Computed values

r2SCAN+D3(BJ)-ATM gives the lithium calcium ruthenium oxide LiCa2RuO6 (#87) (+0.8% uniaxial strain along [110]) a net magnetic moment μ of 0.1 μB/atom.